Simulation summary

| compound | symmetry | case | theory | remark | calculated E_gap [eV] | experiment |
|---|---|---|---|---|---|---|
| orthorhombic B2Ni4PdPt | Amm2, No. 38 | +0.8% (001) biaxial strain | r²SCAN+rVV10 | - | 0.00 | - |
| orthorhombic Co4GeSi | Pmn2_1, No. 31 | - | TASK | - | 0.00 | - |
| triclinic C6H16O4P2 | P-1, No. 2 | at a pressure of 2 GPa | r²SCAN+D3(BJ) | - | 3.71 | - |
| monoclinic C4S6 | P2_1/c, No. 14 | - | r²SCAN+D4 | - | 1.66 | - |
| trigonal Ca2ISb | P3m1, No. 156 | - | GW (G0W0@PBE) | - | 2.70 | - |
| Cu2CdO4 | I41/a | +1.5% biaxial strain in the (001) plane | HSE06 | doubtful: two programs disagree under PBEsol | 1.75 | - |
| cubic F6NbSr | Fm-3m, No. 225 | - | MS1 | - | 0.00 | - |
| monoclinic InSbTe2 | C2/m, No. 12 | at a pressure of 1 GPa | MS2 | - | 0.37 | - |
| monoclinic C7H4I2Se | P2_1/m, No. 11 | cell parameters taken from C7H4Br2Se | DD-RSH-CAM | - | 1.78 | - |
| Mg4Ir8Al3Si | Pm-3m | - | HSE06 | - | 0.00 | - |
| cotunnite hafnium(IV) oxide | Pnma, No. 62 | uniaxial [010] strain of +1% | r²SCAN | - | 4.06 | unstrained HfO2 (phase not stated): band gap 5.8 eV (approximate) |
| Nb8Os | I4/mmm | - | PBEsol | - | 0.00 | - |